When amorphous Ta56Ni26La18 is calculated with r2SCAN meta-GGA (remark: a learned potential made the glass), the density is 12.07 g cm⁻³, the average coordination number is 12.0, the avg. bond length is 3.003 Å and the formation energy per atom is 0.0564 eV atom⁻¹.
We ran r²SCAN+rVV10 on amorphous Zn54Ge30Si10Ga6 oxide (remark: a learned potential made the glass) and found that its density is 4.731 g cm⁻³, its Young's modulus is 80.0 GPa, its average cation CN is 4.35, its avg. bond length is 1.890 Å and its formation energy per atom is -1.84 eV atom⁻¹.
When melt-quenched amorphous 52.9ZrO2–41.3TiO2–5.8La2O3 (mol%) is calculated with r2SCAN meta-GGA (remark: a learned potential made the glass), the ε_s is 25.0.
We ran r²SCAN+rVV10 on melt-quenched amorphous C59Si26N15 (3.018 g/cm3) (remark: a learned potential made the glass) and found that its Young's modulus is 351 GPa, its average coordination number is 3.59, its avg. bond length is 1.691 Å, its formation energy per atom is 0.136 eV atom⁻¹ and its P is 4.8 GPa.